Simulation summary

* amorphous Al2O3 with 7.2 OH per nm², reaction [C6H6N]* + W(CO)6 → [C6H6N]W(CO)5* + CO at a full inhibitor layer of aniline (bound by aniline + OH* → C6H6N* + H2O; 4.5 per nm²), 1.11 nm² cell, gas at 10 Pa: transition-state theory on r²SCAN+rVV10 (remark: not checked against measurements; a structure isn't fully relaxed; from a constrained structure, not a true saddle; one patch of a glass that a learned potential made; the final products' energy is unknown; the slab has a lower form; with estimated vibrations) log10 of the net rate per site in s⁻¹, ignoring competing reactions (150 °C) -54.8, log10 of the net rate per site in s⁻¹, ignoring competing reactions (250 °C) -44.5, log10 of the net rate per site in s⁻¹, ignoring competing reactions (350 °C) -37.4
* diamond cubic elemental silicon, Pd interstitial (Pd_i), at the energy minimum of the migration path: r2SCAN meta-GGA (remark: this method missed its lab check) isotropic principal value of the elastic dipole (positive if it expands the crystal) (charge 0) 4.7 eV
* (31-40)-plane 180° domain wall of wz-AlN, at -2% biaxial strain transverse to the polar axis, IDB* domain wall, kink-to-kink distance 3½ cells, step carried by the kinks already present: r²SCAN+rVV10 (remark: not checked against measurements) wall energy 314 mJ/m², barrier for the whole wall to move one step 181.8 mJ/m², field that removes the barrier for the whole wall to move at 0 K 32 MV/cm, change in polarization across the wall 289.3 μC/cm²
* amorphous HfSiO4, reaction Hf-O + NH3 → Hf-NH2 + H-O of one molecule with one Hf-O bond, at one 2.11 Å bond picked as typical, with the attacked Hf bonded to 6 O, and the leaving O to 1 Si and 2 Hf at angles of 92° and 135° to the bond: transition-state theory on r²SCAN+rVV10 (remark: not checked against measurements; a learned potential made the glass; other bonds change too; the attacked bond doesn't fully break; no tunnelling or back reaction) log10 of the prefactor in s⁻¹ (including the zero-point term, 25 °C) 14.4, log10 of the prefactor in s⁻¹ (including the zero-point term, 400 °C) 13.6, log10 of the prefactor in s⁻¹ (including the zero-point term, 900 °C) 13.5